r2SCAN+rVV10 gives the reaction Mo(NMe2)4 → Mo(NMe2)3* + NMe2* (Mo(NMe2)4 = tetrakis(dimethylamido)molybdenum) at a full inhibitor layer of aniline (bound by aniline → C6H6N* + ½ H2; 2.7 per nm²), less one molecule per cell, on clean tungsten (110) surface (1.48 nm² supercell) (remark: not checked against measurements; a higher saddle may lie on the way; its electronic state is in doubt) an activation barrier (from the adsorbed state) of 1.05 eV.
RPBE//r2SCAN+rVV10 predicts that the reaction C4H10O3P* + H2O → BuPO3H2 + OH* at a full inhibitor layer of butylphosphonic acid (bound by BuPO3H2 → PC4H10O3* + ½ H2; 5.2 per nm²) on uncovered cubic TaN(100) in a distorted form (1.54 nm² supercell) (remark: r2SCAN+rVV10 missed its lab check on layers' densities and losses; the ideal slab's distortion is peculiar to this cell; the reference surface relaxed to a lower form) has an activation barrier (from the adsorbed state) of 1.15 eV and a transition-state energy (relative to the separated reactants) of 1.26 eV.